1. HfAgSn (P6$_3$mc, hexagonal): HSE06 hybrid DFT (remark: doubtful: the k-mesh, or the interpolation on it, may be too coarse) density of states within about 0.2 eV of the Fermi energy 0.357 states/eV per atom